Simulation summary

Cr2Se2Te, freestanding sheet, two layers, turned 180°, Te over Cr by r²SCAN+rVV10 -> maximum atom-resolved spin moment 3.255 μ_B
La2MnCoSiGe [Pmm2], 1 + 1 superlattice by DFT (PBE) -> maximum atom-resolved spin moment 0.855 μ_B
VTe2, freestanding sheet by DFT-LDA -> maximum atom-resolved spin moment 0.806 μ_B
Bi2AlRuO6 [R3], 1 + 1 superlattice by DFT (PBEsol) -> maximum atom-resolved spin moment 0.660 μ_B